Computed values

lead(IV) oxide (Pnma), point defect Y_Pb, on 1 of 8 sublattice sites; r2SCAN+SOC (remark: doubtful: it includes the strain energy of another functional's geometry); substitution energy: -5.86 eV
Tl2ZnSnSe4 (I-42m), Bi substituting for Zn, 1 in 4; r2SCAN+SOC; substitution energy: 1.99 eV
GeSi3C3Sn (Pm), point defect As_Sn, on 1 of 4 sublattice sites; optPBE-vdW (remark: doubtful: it includes the strain energy of another functional's geometry); substitution energy: 0.66 eV
SrCaGaSi (Amm2), point defect Ta_Ca, on 1 of 7 sublattice sites; MACE-MPA-0 (machine-learned potential); substitution energy: 2.34 eV
Ca4LaY3Te8 (R-3m), point defect Br_Te (next to 3 Ca, 1 La and 2 Y), on 1 of 16 sublattice sites; DFT (PBEsol); substitution energy: 0.43 eV
Zr4V2C3N3 (P3m1), Mo substituting for V (next to 6 N), 1 in 6; r2SCAN+rVV10; substitution energy: 1.31 eV
Ca2PdZn4Si3 (P-4m2), Cd substituting for Ca, 1 in 8; MACE-MPA-0 (machine-learned potential); substitution energy: 2.28 eV
Ca2AgZn2P3 (P63/mmc), point defect S_P (4-fold site), on 1 of 18 sublattice sites; PET-OMat-S+D3(BJ) (machine-learned potential); substitution energy: -0.56 eV
Cr6GaGe (Pm-3), point defect Zn_Ga, on 1 of 4 sublattice sites; DFT (PBEsol); substitution energy: 0.81 eV
NbRuCoAg (Pmmm), point defect Au_Co, on 1 of 8 sublattice sites; TM (remark: doubtful: it includes the strain energy of another functional's geometry); substitution energy: -0.05 eV
InSiTe3 (P-31m), point defect Mg_In, on 1 of 6 sublattice sites; DFT-LDA (remark: doubtful: it includes the strain energy of another functional's geometry); substitution energy: -0.69 eV
Ba4PI5 (P-1), Cl substituting for I (site 3 of 3), 1 in 15; MACE-MPA-0 (machine-learned potential); substitution energy: -1.06 eV
Ag4HgGe2S7 (Cc), Si substituting for Ge (site 1 of 2), 1 in 4; r2SCAN meta-GGA; substitution energy: -1.02 eV
Sb2Se (P-3m1), point defect Ge_Sb (site 3 of 3), on 1 of 24 sublattice sites; rVV10; substitution energy: 0.44 eV
Mg3CdS4 (P-43m), Te substituting for S, 1 in 16; PET-OMAD-S (machine-learned potential); substitution energy: 1.28 eV
La3CuSiSe7 (P63), point defect Br_Se (site 2 of 3), on 1 of 14 sublattice sites; mBEEF (remark: doubtful: it includes the strain energy of another functional's geometry); substitution energy: 1.15 eV
NbVMo2B4 (Amm2), point defect Ga_B (site 1 of 3), on 1 of 12 sublattice sites; r2SCAN+SOC (remark: doubtful: it includes the strain energy of another functional's geometry); substitution energy: 2.94 eV
CsRb2Au3As2 (R-3m), point defect Zn_Au, on 1 of 12 sublattice sites; PET-OMat-S (machine-learned potential); substitution energy: 0.53 eV
Ag3PSe4 (Pmn21), point defect S_Se (site 1 of 3), on 1 of 16 sublattice sites; DFT (PBEsol); substitution energy: -0.21 eV
ScNi2Al3 (P63/mmc), point defect Zn_Ni, on 1 of 16 sublattice sites; DFT (PBEsol); substitution energy: 1.16 eV
NbMo3S4Se4 (Pmm2), point defect I_S (next to 3 Mo), on 1 of 16 sublattice sites; r2SCAN+D3(BJ); substitution energy: 1.10 eV
La4As2SbBi (P2/m), point defect Sr_La (next to 3 As, 2 Bi and 1 Sb), on 1 of 16 sublattice sites; DFT (PBEsol); substitution energy: 0.97 eV
Ga3Al5As4Sb4 (R3m), point defect Bi_Sb (site 4 of 4), on 1 of 12 sublattice sites; rev-vdW-DF2 (remark: doubtful: it includes the strain energy of another functional's geometry); substitution energy: 0.67 eV
SbSnPS6 (R3), point defect Pb_Sb, on 1 of 4 sublattice sites; r2SCAN meta-GGA; substitution energy: -0.38 eV